Calculated properties

r²SCAN predicts that La2NiAg (space group P21/m) has a La 5d orbital occupancy per atom of 2.3, an occupied La 5d band center relative to the Fermi level of -1.73 eV, a La 4f orbital occupancy per atom of 0.2, an occupied La 4f band center relative to the Fermi level of -1.49 eV, a Ni 3d orbital occupancy per atom of 8.8 and an occupied Ni 3d band center relative to the Fermi level of -1.88 eV.
r²SCAN predicts that LaRhGa2Al4 (space group P4/mmm) has a La 5d orbital occupancy per atom of 2.2, an occupied La 5d band center relative to the Fermi level of -2.48 eV, a La 4f orbital occupancy per atom of 0.2, an occupied La 4f band center relative to the Fermi level of -1.47 eV, a Rh 4d orbital occupancy per atom of 8.6 and an occupied Rh 4d band center relative to the Fermi level of -3.12 eV.
r²SCAN+U gives CaCuP2O7 (space group P-1) a Cu 3d orbital occupancy per atom of 9.2, a VBM-referenced center of mass of the occupied Cu 3d partial DOS of -3.06 eV, a P 3p orbital occupancy per atom of 1.1, a VBM-referenced center of mass of the occupied P 3p partial DOS of -5.33 eV, an O 2p orbital occupancy per atom of 5.1 and a VBM-referenced center of mass of the occupied O 2p partial DOS of -2.93 eV.
r²SCAN+rVV10 gives Cu2GeTe2 (space group C2/c) a Cu 3d orbital occupancy per atom of 9.7, an occupied Cu 3d band center relative to the Fermi level of -3.38 eV, a Ge 4s orbital occupancy per atom of 1.9, an occupied Ge 4s band center relative to the Fermi level of -7.95 eV, a Ge 4p orbital occupancy per atom of 2.3 and a Te 5s orbital occupancy per atom of 1.8.